First-principles data

crystal & space group & method & remark & formation enthalpy [eV per atom] \\
\hline
Fe2Te3 & R-3 & r2SCAN & doubtful & 0.00 \\
NbIr2Co & Ama2 & r2SCAN & - & -0.45 \\